{"formula": "La3CuSiSe7", "sg": "P6_3", "case": "Zr substituting for La", "xc": "r²SCAN+rVV10 with HSE06 band edges", "transition level above valence band (+1/0) [eV]": 1.64, "transition level below conduction band (+1/0) [eV]": 0.64}
{"formula": "CaY2O4", "sg": "Cmcm", "case": "vacancy on the Y sublattice", "xc": "r²SCAN with HSE06 band edges", "remark": "further charges may be stable", "unpaired electrons (charge +3)": 0.00, "unpaired electrons (charge +2)": 1, "unpaired electrons (charge +1)": 0.00, "unpaired electrons (charge -2)": 1, "unpaired electrons (charge -3)": 0.00}
{"formula": "SrCa5O6", "sg": "C2/m", "case": "(111) surface plane, outermost layer SrCaO2, subsurface Ca2O2, from the bulk band edges", "xc": "r2SCAN meta-GGA", "ionization energy [eV]": 3.98}
{"formula": "AuSnIrS3", "sg": "Cmcm", "case": "(001) surface plane, outermost layer a half-occupied layer of AuSnS, subsurface S", "xc": "r2SCAN meta-GGA", "surface energy [J/m2]": 0.54}
{"formula": "Sn3TeSe8", "sg": "R-3m", "xc": "r²SCAN+rVV10", "exfoliation energy [meV/Å²]": 16.6, "exfoliation energy [meV/atom]": 71, "exfoliation energy from a better stacking [meV/Å²]": 17.6}
{"formula": "La3YO6", "sg": "Ia-3", "xc": "r2SCAN meta-GGA", "volume [Å³/atom]": 17.5}
{"formula": "perovskite CaTiO3", "sg": "Pnma", "case": "neutral vacancy on the Ti sublattice, Ti-rich", "xc": "r2SCAN meta-GGA", "formation energy [eV]": 14.09}
{"formula": "Lu0.5Y0.5VO3", "sg": "Pnma", "case": "configurationally random alloy", "xc": "r²SCAN+U", "formation energy [eV/atom]": -3.27}
{"formula": "Pd2In3", "sg": "P-3m1", "case": "(0001) surface plane, outermost layer In, subsurface Pd", "xc": "r2SCAN meta-GGA", "work function [eV]": 4.21}
{"formula": "NiTi3S6", "sg": "R-3", "case": "(11-26) surface plane, outermost layer 3 S, subsurface NiTi3", "xc": "r2SCAN meta-GGA", "work function [eV]": 5.17}
{"formula": "alpha-GaF3", "case": "Cu interstitial", "xc": "r²SCAN with HSE06 band edges", "remark": "further charges may be stable", "unpaired electrons (charge +3)": 2, "unpaired electrons (charge +2)": 1, "unpaired electrons (charge +1)": 0.00, "unpaired electrons (charge 0)": 1}
{"formula": "Hf5Si3N", "sg": "P6_3/mcm", "case": "(0001) surface plane, outermost layer a half-occupied layer of Hf2N, subsurface Hf3Si3", "xc": "r2SCAN meta-GGA", "work function [eV]": 3.38}
{"formula": "rock salt LaSb", "sg": "Fm-3m", "case": "(110) surface plane, outermost layer LaSb, subsurface LaSb", "xc": "r²SCAN+rVV10", "surface energy [J/m2]": 1.18}
{"formula": "CuIr2O6", "sg": "P4_2/mnm", "case": "neutral vacancy on the O sublattice, Wyck. 4f, frac. coords [0.31, 0.31, 0], O-rich regime", "xc": "r2SCAN meta-GGA", "formation energy [eV]": 2.92}
{"formula": "Ba6Hf5S16", "sg": "I4/mmm", "xc": "r²SCAN+rVV10", "calculated least direct gap [eV]": 1.24, "calculated band gap with spin-orbit coupling [eV]": 0.83}
{"formula": "KBaPO4", "sg": "Pnma", "case": "(101) surface plane, outermost layer 2 O, subsurface K, from the bulk band edges", "xc": "r2SCAN meta-GGA", "ionization energy [eV]": 5.87}
{"formula": "melilite-type Sr2MgGe2O7", "xc": "r²SCAN with HSE06 band edges", "remark": "only lower bounds", "p type limit above valence band [eV]": 1.98, "n type limit below conduction band [eV]": 0.41}
{"formula": "ordered Ba0.5Sr0.5GaSi", "sg": "P-3m1", "case": "(0001) surface plane, outermost layer a half-occupied layer of Ba, subsurface Ga", "xc": "r2SCAN meta-GGA", "surface energy [J/m2]": 0.94}
{"formula": "CsKMo3O10", "sg": "P-1", "case": "(010) surface plane, outermost layer K, subsurface O", "xc": "r2SCAN meta-GGA", "tensile surface stress averaged over directions [N/m]": 0.1}
{"formula": "RhF3", "sg": "R-3c", "case": "vacancy on the Rh sublattice", "xc": "r²SCAN with HSE06 band edges", "transition level above valence band (-1/-2) [eV]": 2.17, "transition level below conduction band (-1/-2) [eV]": 0.97, "transition level above valence band (-2/-3) [eV]": 2.58, "transition level below conduction band (-2/-3) [eV]": 0.57}
{"formula": "L10 CuAu", "case": "(100) surface plane, outermost layer a half-occupied layer of Cu, subsurface Au", "xc": "r2SCAN meta-GGA", "tensile surface stress averaged over directions [N/m]": 3.0}
{"formula": "rutile MgF2", "case": "Al substituting for Mg, at the chemical potential limit most favorable to the defect", "xc": "r²SCAN with HSE06 band edges", "remark": "further charges may be stable", "formation energy with Fermi level in mid gap [eV]": -1.43}
{"formula": "Te3SeO8", "sg": "P-1", "case": "(101) surface plane, outermost layer Te, subsurface O", "xc": "r²SCAN+rVV10", "outer atoms move out from slab middle (Te) [Å]": -0.46}
{"formula": "CdAlSbTe", "sg": "R3m", "case": "O substituting for Sb, at the chemical potential limit most favorable to the defect", "xc": "r²SCAN+rVV10 with HSE06 band edges", "formation energy with Fermi level at valence band top (charge +1) [eV]": 2.74, "formation energy with Fermi level at valence band top (charge 0) [eV]": 3.81, "formation energy with Fermi level at valence band top (charge -1) [eV]": 4.05, "formation energy with Fermi level at valence band top (charge -2) [eV]": 5.92, "formation energy with Fermi level at valence band top (charge -3) [eV]": 7.75}
{"formula": "Cu2GaAlSe4", "sg": "I-42m", "case": "Ga vacancy", "xc": "r²SCAN with HSE06 band edges", "remark": "further charges may be stable", "unpaired electrons (charge -1)": 0.00, "unpaired electrons (charge -2)": 1}
{"formula": "Ba3Si2As4", "sg": "C2/c", "case": "vacancy on the As sublattice, frac. coords [0.24, 0.43, 0.25], Wyckoff symbol 8f", "xc": "HSE06 hybrid DFT", "remark": "further charges may be stable", "transition level above valence band (+3/+1) [eV]": 0.27, "transition level below conduction band (+3/+1) [eV]": 1.05, "transition level above valence band (+1/0) [eV]": 1.31, "transition level below conduction band (+1/0) [eV]": 0.02}
{"formula": "ordered Ga0.25Al1.75O3", "sg": "R-3", "case": "Al-on-Ga antisite, at the chemical potential limit most favorable to the defect", "xc": "r²SCAN with HSE06 band edges", "remark": "further charges may be stable; Its formation energy is below zero at every Fermi level, so either the crystal takes up this defect in bulk, or a competing phase that would limit it isn't listed", "formation energy with Fermi level in mid gap [eV]": -0.22}
{"formula": "wurtzite AlN", "case": "Au interstitial", "xc": "HSE06 hybrid DFT", "remark": "further charges may be stable", "transition level above valence band (+3/+1) [eV]": 0.32, "transition level below conduction band (+3/+1) [eV]": 5.28, "transition level above valence band (+1/-1) [eV]": 4.23, "transition level below conduction band (+1/-1) [eV]": 1.37}
{"formula": "NiV4S8", "sg": "C2/m", "case": "(20-1) surface, ending in Ni over S, 2 S, S and V", "xc": "r2SCAN meta-GGA", "work function [eV]": 4.45}
{"formula": "YAgTe2", "sg": "P-421m", "case": "Y vacancy, in the growth that favours it most", "xc": "r²SCAN+rVV10 with HSE06 band edges", "formation energy with Fermi level in mid gap [eV]": 0.62}
{"formula": "CaAg2F6", "sg": "P-1", "case": "(1-10) surface plane, outermost layer F, subsurface F, F and CaAg2, from the bulk band edges", "xc": "r²SCAN+rVV10", "electron affinity [eV]": 6.90}
{"formula": "CaAu2Si2", "sg": "I4/mmm", "case": "(101) surface plane, outermost layer a half-occupied layer of Ca, subsurface Au", "xc": "r2SCAN meta-GGA", "outer atoms move out from slab middle (Ca) [Å]": -0.26}